{"formula": "CeCo₃B₂", "sg": "P6/mmm", "xc": "HSE06+D3", "E_f [eV atom⁻¹]": -0.34}
{"formula": "skutterudite LaRu₄P₁₂", "xc": "DFT (r2SCAN)", "E_f [eV atom⁻¹]": -0.77}
{"formula": "Cu2CdSiS4", "sg": "Pmn21", "xc": "PBE0", "E_f [eV atom⁻¹]": -0.67}
{"formula": "CoB", "sg": "Pnma", "xc": "PET-OMat (a learned potential that was trained on PBE), at its own relaxed structure and not DFT's", "E_f [eV atom⁻¹]": -0.38}